1. a-Ga-Zn-O (cation ratio Ga:Zn = 5:1), Ga atom (bonded to 4 O; 3.44 Å from the defect) at an O vacancy (charge +2; the missing O was bonded to 3 Ga; nearest metals Ga at 1.6 Å, Ga at 2.2 Å, Ga at 2.6 Å, Ga at 3.3 Å and Ga at 3.4 Å): r²SCAN (remark: such values missed their lab check; a learned potential made the glass; includes a lasting rearrangement of the glass) ⁷¹Ga quadrupolar coupling constant C_Q 11.3 MHz, quadrupolar asymmetry 0.50
2. amorphous 2:1:3 indium-gallium-zinc oxide, Ga atom (bonded to 4 O; 3.15 Å from the defect) at interstitial H (charge -1; as a hydroxyl; nearest metals Zn at 2.5 Å, Ga at 2.7 Å, Zn at 2.7 Å, In at 2.9 Å and In at 2.9 Å): LAK on r2SCAN geometries (remark: such values missed their lab check; a learned potential made the glass; it may ionize in a larger cell; metals trap two of the electrons, and in HSE06 such forms are almost never as stable as charge +1; includes a lasting rearrangement of the glass) ⁷¹Ga quadrupolar coupling constant C_Q -14.4 MHz
3. amorphous 1:4:1 indium-gallium-zinc oxide, Ga atom (bonded to 4 O at 1.82 to 1.86 Å) (the 2nd highest in coupling of 3 such), non-defective cell, melt-quench realization 5: LAK on r2SCAN geometries (remark: such values missed their lab check; a learned potential made the glass) ⁷¹Ga quadrupolar coupling constant C_Q 13.0 MHz
4. amorphous InGaZnO4 cooled from the melt at 270 K/ps, Ga atom (neighbours O at 1.88, 1.88, 1.94, 1.96 and 2.10 Å; nearest metal Zn at 2.73 Å; 2.7 Å from the defect) at interstitial H (charge +1; as a hydroxyl; nearest metals Zn at 2.3 Å, Zn at 2.5 Å, Ga at 2.7 Å, Ga at 3.0 Å and In at 3.0 Å): HSE06 on r2SCAN geometries (remark: such values missed their lab check; a learned potential made the glass) ⁷¹Ga quadrupolar coupling constant C_Q -6.6 MHz, quadrupolar asymmetry 0.25
5. a-Ga-Zn-O (cation ratio Ga:Zn = 2:1), Ga atom (with a share of the trapped electrons; neighbours O at 1.84, 1.86 and 2.03 Å; nearest metal Ga at 2.37 Å; 1.58 Å from the defect) at an O vacancy (charge 0; the missing O was bonded to 3 Ga; nearest metals Ga at 1.6 Å, Ga at 1.7 Å, Zn at 3.4 Å, Zn at 3.4 Å and Ga at 3.5 Å): r²SCAN (remark: such values missed their lab check; a learned potential made the glass; includes a lasting rearrangement of the glass) ⁷¹Ga quadrupolar coupling constant C_Q 31.1 MHz, quadrupolar asymmetry 0.78
6. a-In-Ga-O (cation ratio In:Ga = 1:1), Ga atom (bonded to 5 O; 3.45 Å from the defect) at interstitial H (charge -1; as H on metal; nearest metals In at 1.8 Å, In at 2.1 Å, Ga at 2.7 Å, In at 3.2 Å and Ga at 3.4 Å): HSE06 on r2SCAN geometries (remark: such values missed their lab check; a learned potential made the glass; usually not the lowest form at this charge; includes a lasting rearrangement of the glass) ⁷¹Ga quadrupolar coupling constant C_Q -13.7 MHz
7. amorphous In-Ga oxide (In:Ga = 1:5), Ga atom (bonded to 5 O at 1.88 to 1.97 Å), defect-free, quenched sample 7: LAK on r2SCAN geometries (remark: such values missed their lab check; a learned potential made the glass) ⁷¹Ga quadrupolar coupling constant C_Q 19.6 MHz
8. amorphous 1:2:1 indium-gallium-zinc oxide, Ga atom (bonded to 4 O; 3.07 Å from the defect) at interstitial H (charge -1; as H on metal; nearest metals Zn at 1.6 Å, Ga at 1.9 Å, Ga at 3.0 Å, Ga at 3.1 Å and Ga at 3.2 Å): r²SCAN (remark: such values missed their lab check; a learned potential made the glass; usually not the lowest form at this charge) ⁷¹Ga quadrupolar coupling constant C_Q 22.8 MHz, quadrupolar asymmetry 0.14
9. amorphous In-Ga-Zn oxide (In:Ga:Zn = 2:3:1), Ga atom (bonded to 5 O; 3.58 Å from the defect) at interstitial H (charge -1; as H on metal; nearest metals Zn at 1.6 Å, Zn at 1.8 Å, In at 2.6 Å, Ga at 3.1 Å and Ga at 3.4 Å): r²SCAN (remark: such values missed their lab check; a learned potential made the glass; usually not the lowest form at this charge; includes a lasting rearrangement of the glass) ⁷¹Ga quadrupolar coupling constant C_Q 16.0 MHz, quadrupolar asymmetry 0.57
10. amorphous 1:3:2 indium-gallium-zinc oxide, Ga atom (with a share of the trapped electrons; neighbours O at 1.81, 1.93 and 1.99 Å; nearest metal Ga at 2.66 Å; 1.48 Å from the defect) at an O vacancy (charge 0; the missing O was bonded to 2 Ga and 1 Zn; nearest metals Ga at 1.5 Å, Ga at 1.5 Å, Zn at 2.0 Å, Ga at 2.9 Å and Zn at 3.5 Å): r²SCAN (remark: such values missed their lab check; a learned potential made the glass) ⁷¹Ga quadrupolar coupling constant C_Q -24.0 MHz, quadrupolar asymmetry 0.65
11. amorphous Ga2O3, Ga atom (bonded to 5 O; 2.91 Å from the defect) at an O vacancy holding one H (charge -1; as H on metal; the missing O was bonded to 3 Ga; nearest metals Ga at 2.0 Å, Ga at 2.0 Å, Ga at 2.6 Å, Ga at 2.7 Å and Ga at 3.0 Å): HSE06 on r2SCAN geometries (remark: such values missed their lab check; a learned potential made the glass; metals trap two of the electrons) ⁷¹Ga quadrupolar coupling constant C_Q 13.1 MHz
12. a-Ga-Zn-O (cation ratio Ga:Zn = 1:1), Ga atom (bonded to 4 O at 1.82 to 1.86 Å), non-defective cell, melt-quench realization 7: r2SCAN with semicore states (remark: such values missed their lab check; a learned potential made the glass) ⁷¹Ga quadrupolar coupling constant C_Q 8.1 MHz
13. amorphous 10:1:1 indium-gallium-zinc oxide, Ga atom (bonded to 4 O; 3.66 Å from the defect) at an O vacancy holding two H (charge 0; as two H on metals; the missing O was bonded to 3 In and 1 Ga; nearest metals Ga at 1.8 Å, In at 2.3 Å, In at 2.4 Å, In at 2.5 Å and In at 3.6 Å): LAK on r2SCAN geometries (remark: such values missed their lab check; a learned potential made the glass; includes a lasting rearrangement of the glass) ⁷¹Ga quadrupolar coupling constant C_Q 12.7 MHz
14. amorphous 5:1:6 indium-gallium-zinc oxide, Ga atom (bonded to 4 O; 1.76 Å from the defect) at an O vacancy (charge +2; the missing O was bonded to 2 In and 1 Ga; nearest metals Ga at 1.8 Å, In at 2.4 Å, In at 2.6 Å, Zn at 3.2 Å and In at 3.5 Å): r²SCAN (remark: such values missed their lab check; a learned potential made the glass) ⁷¹Ga quadrupolar coupling constant C_Q -14.5 MHz, quadrupolar asymmetry 0.29
15. a-Ga-Zn-O (cation ratio Ga:Zn = 1:2), Ga atom (bonded to 4 O; 2.99 Å from the defect) at an O vacancy holding one H (charge +1; as H on metal; the missing O was bonded to 1 Ga and 2 Zn; nearest metals Ga at 1.7 Å, Zn at 2.0 Å, Zn at 2.1 Å, Ga at 3.0 Å and Zn at 3.4 Å): LAK on r2SCAN geometries (remark: such values missed their lab check; a learned potential made the glass) ⁷¹Ga quadrupolar coupling constant C_Q 7.9 MHz
16. a-In-Ga-O (cation ratio In:Ga = 1:2), Ga atom (bonded to 5 O; to 4 O without the defect; 3.47 Å from the defect) at an O vacancy (charge +2; the missing O was bonded to 3 Ga; nearest metals Ga at 1.8 Å, Ga at 2.1 Å, Ga at 2.8 Å, In at 3.1 Å and Ga at 3.5 Å): HSE06 on r2SCAN geometries (remark: such values missed their lab check; a learned potential made the glass) ⁷¹Ga quadrupolar coupling constant C_Q -22.9 MHz